Calculated properties

TiSi3O8 in Cmmm | TM | average volume per atom 9 Å3/atom
ScNi5 in P6/mmm, +6.75% shear strain between [1-100] and [11-20] | LDA | net magnetic moment μ 0.2 μB/atom
BaNiPb3 in I4mm | SevenNet-l3i5 (machine-learned potential) | average volume per atom 29 Å3/atom
Ag4AlGa3Se8 in C2, No. 5 | HSE06 | calculated smallest direct gap 1.616 eV | hole effective mass (harmonic mean over directions) 0.353 mₑ